Simulation summary

[PBE0-D3(BJ)] gaseous ZrCl2(NMe2)2: total dipole moment = 4.01 D, energy of the highest-lying occupied molecular orbital = -6.83 eV, theoretical ΔE_HOMO-LUMO = 5.68 eV, vibrational zero-point energy = 434.2 kJ/mol, absolute entropy at 298 K (standard state) = 510 J/(mol K), harmonic vibrational frequency of the most intense IR band = 2988 1/cm